Computed values

Ga2AlN3 (#115), neutral vacancy on the gallium sublattice (V_{Ga}) (site 3 of 3), 48-atom host supercell, chemical potentials taken from the elemental phases
functional: r²SCAN
ΔEf: 7.34 eV

CaRu2C2 (I4/mmm)
functional: HISS+SOC
calculated band gap Eg: 0.00 eV

Hf2Nb2TiC5 (R3m), W substituting for Ti, 1 in 4
functional: optB88-vdW
remark: doubtful: it includes the strain energy of another functional's geometry
substitutional energy: 1.52 eV

Na2PtI6 (#148), sheet, 2 ML
functional: rev-vdW-DF2
average nearest-neighbour interatomic distance: 2.816 Å
vertical distance between the top and bottom atoms: 9.528 Å
mean interlayer spacing ⟨d⟩: 6.323 Å

LiBa4Sb3O12 (#229), yttrium atom occupying a barium lattice site (Y_{Ba}), on 1 of 8 sublattice sites
functional: MACE-MPA-0+D3(BJ) (machine-learned potential)
substitutional energy: -0.69 eV

Ta2ReS5Se (Cm), sheet, 1 layer
functional: rMGGAC
remark: doubtful
E_vac − EF: 6.14 eV

SrAu2Al2 (#129), (100) facet, d_slab = 6.7 Å
functional: WC
remark: doubtful: it includes the strain energy of another functional's geometry
specific surface energy: 1.14 J/m^2

NbNi2Sn, (110) film, ~11 Å thick, outermost Sn replaced by Ge
functional: HSE06
E_vac − EF: 4.69 eV

ScZr2Fe (#62), (100) facet, d_slab = 9.4 Å
functional: HSE03
remark: doubtful: it includes the strain energy of another functional's geometry
specific surface energy: 1.66 J/m^2

PtNiCu3 (#44)
functional: PBEsol+DMFT
largest persistent d-electron local moment in the paramagnet: 0.287 Bohr magnetons
largest instantaneous d-shell moment m_inst: 0.991 Bohr magnetons
ratio of the quasiparticle effective mass to the band mass: 1.560

Ba2CuP2O8 (C2/m), (001) surface, 6.6 Å film
functional: HSE06
remark: not the ground state
maximum site-projected spin moment: 0.766 Bohr magnetons

AlB5N6 (#156), silicon atom occupying a boron lattice site (Si_{B}) (site 3 of 5), with 20% silicon
functional: r²SCAN
unit cell dimension a: 2.693 Å
unit cell dimension c: 13.70 Å
mean dopant-site bond length (CN = 4): 1.792 Å
per-atom volume change ΔV/V0: 8.019 %

Ir2Ga9 (Pc), Zn substituting for Ga (site 4 of 9), 1 in 36
functional: r²SCAN
substitutional energy: 0.15 eV

Cd5SSe4 (Cm)
functional: HLE17
calculated largest energy gap near the Fermi level: 1.580 eV
calculated E_LUMO − E_HOMO: 1.580 eV

La2SeF2Cl2 (R-3m), sheet, 1 layer
functional: r2SCAN+D3(BJ)
CBM depth below vacuum: 3.93 eV

Pt2Ag (#164), (0001) facet, d_slab = 14.0 Å
functional: PBEsol
average DOS within approximately ±0.2 eV of the Fermi level: 0.938 states/eV per atom